Simulation summary

rhombohedral Hf2 Pt1 Ti3 (space group R-3m) by PET-OMAD-S (machine-learned potential) -> Hill shear modulus 36.28 GPa, E_VRH 98.59 GPa, elastic constant C11 143.1 GPa, elastic constant C12 80.59 GPa, elastic constant C13 113.7 GPa, elastic constant C33 184.1 GPa
tetragonal Be1 S1 Te4 Zn4 (space group I-4) by HISS -> theoretical electronic band gap 3.13 eV
RhPdAg4 (space group Pmmm) by HSE06 -> N(E) within ~0.2 eV of E_F 0.291 states/eV per atom, spin polarization around the Fermi energy -30.83 %, Hill shear modulus 38.99 GPa, E_VRH 105.1 GPa, largest local magnetic moment (spin contribution) 0.990 Bohr magnetons, VRH Poisson's ratio 0.347
trigonal S5 Te1 Zn6 (space group P3m1) by Stillinger-Weber (force field) -> elastic constant C44 24.29 GPa, VRH Poisson's ratio 0.354, speed of sound (longitudinal, polycrystalline) 5.844 km/s, shear sound speed (polycrystalline) 2.775 km/s, Θ_D (elastic) 334.3 K
orthorhombic Ga1 Si1 Ti1 (space group Cmcm) by PET-OMAD-S (machine-learned potential) -> volume 14.7 Å³ per atom
AlB2N3 (space group P3m1) by PBEsol -> volume 7.4 Å³ per atom
rhombohedral Ni1 Ru1 Sn4 (space group R-3m) by r2SCAN+rVV10 -> N(E) within ~0.2 eV of E_F 0.432 states/eV per atom
ZrHf3Al2C2 (space group P3m1) by r2SCAN+rVV10 -> ΔE_f -0.81 eV per atom